Calculated properties

- GaTi$_4$SbO$_{12}$ in Fdd2: r2SCANh calculated energy gap 3.17 eV
- Fe$_{11}$O$_{16}$ in Imma, couplings: orders-hse06, transition: Néel, kelvin: 300: UppASD on a fit to orders in HSE06 maximum magnon frequency ν$_{max}$ (T = 300 K) 34.8 THz, linewidth of the highest-frequency magnons at room temperature 1.9 THz, antiferromagnetic ordering temperature T_N taken for the spin dynamics 1057 K
- AuSnBO$_4$ in P1: r2SCAN+rVV10 (remark: the magnetic order is undecided) total magnetic moment per atom 0.01 μ_B/atom
- Er$_4$MgCo in F$\bar{4}$3m, (110) surface plane, spin-paired calculation: r2SCAN E$_{vac}$ − E$_F$ 3.37 eV
- LaCuZrN$_2$ in P4/nmm: r2SCAN volume per atom 15.3 A^3/atom
- SrBe$_3$O$_4$ in P$\bar{6}$2c: r2SCAN D$_{calc}$ 3.65 g/cc, E$_{compound}$ − E$_{competing}$ phases -10 meV per atom, cohesive energy per atom 6.06 eV per atom
- Ni2V2O7 in Fdd2: r2SCAN+U incompressibility 82 GPa
- copper(II) oxide in Pm$\bar{3}$m: r2SCAN+U total magnetic moment per atom 0.00 μ_B/atom